body-centered tetragonal In (uniaxial strain ε = -1.2% along [100]) was studied in PBEsol, where its ρ equals 7.459 g/cm3. Experiment gives unstrained In (face-centred tetragonal, I4/mmm) a density of 7.3 g/cm³ (293.2 K). Within PET-OMat-S (machine-learned potential), AlVC2 (R-3m) is found to have a lowest ω$_{opt}$(Γ) (< 0 if imaginary) of 105.2 cm-1.